At the GGA-PBE level, HfW2MoN2 [P4mm, tetragonal] (remark: doubtful: it includes the strain energy of another functional's geometry) shows an enthalpy of formation of -0.57 eV/atom.
At the GGA-PBE level, Ba3HfTi2O9 [Pmm2, orthorhombic] shows an enthalpy of formation of -3.22 eV/atom.
At the MACE-MPA-0 (machine-learned potential) level, In4YAs3N8 [P3m1] shows an enthalpy of formation of 0.15 eV/atom.
At the GGA-PBE level, CdSnO2 [P4mm, tetragonal] (remark: doubtful: it includes the strain energy of another functional's geometry) shows an enthalpy of formation of -0.96 eV/atom.
At the GGA-PBEsol level, BaAl2HfO6 [R32] shows an enthalpy of formation of -2.99 eV/atom.
According to PBE+U, Bi2Co2Ga2O9 [Pbam, orthorhombic] has an enthalpy of formation of -1.73 eV/atom.
According to r²SCAN, Ca2ZrSnO6 [Fm-3m, cubic] has an enthalpy of formation of -2.93 eV/atom.
According to LDA, CdSc2S4 [I-4, tetragonal] has an enthalpy of formation of -1.48 eV/atom.